## CoCNO₂H₅Cl₂ (C2/c, No. 15), V_O⁰ center, 48-atom cell
r2SCAN results
net spin magnetisation per cell: 10 μB
largest on-site spin moment: 2.606 μB

## bcc iron
r2SCAN results
lattice parameter along the a axis: 2.867 angstrom
experiment: a = 2.866 Å (α, cI2, 298 K)

## Mg₄Au₃As (R-3m, No. 166), (10-10) surface, 5.3 Å film
r2SCAN results
remark: doubtful: it includes the strain energy of another functional's geometry
surface energy γ: 0.7 J/m²

## HgTe (F-43m), As substituting for Te, 1 in 16
r2SCAN+D3(BJ)-ATM results
calculated occupied-unoccupied gap: 0.000 eV